reaction Al(C2H5)2(dmap)* → Al(C2H5)(dmap)* + C2H5* on Al-terminated NiAl(100), dmap: 1-dimethylamino-2-propoxide by optB88-vdW//rev-vdW-DF2 (remark: the same calculation in rev-vdW-DF2 missed its lab check; no saddle was found on the path) => energy barrier of the proposed pathway from the adsorbed reactant 0.00 eV, top of the proposed energy profile, with the gas-phase reactant as the zero of energy -2.42 eV